Calculated properties

## monoclinic zirconia [P2₁/c], oxygen-site carbon neighboring an oxygen vacancy, charge -1, spin 1/2, on the O site with 4 Zr at a mean 2.21 Å and the O site with 3 Zr at a mean 2.09 Å, about C1 symmetry, nucleus: Zr with 5 O at 2.11 to 2.20 Å and 1 C at 2.12 Å, 4.15 Å from the atom with the most spin
DD-PBE0 on HSE06 geometries results
remark: hardly checked against measurements for such a metal; much of the isotropic part may be the PAW potential's error; the isotropic part is numerically unsure by about 3 MHz; the orbital term is left out, and may be large; the isotropic part lacks core polarization
a_iso(⁹¹Zr): -9.02 MHz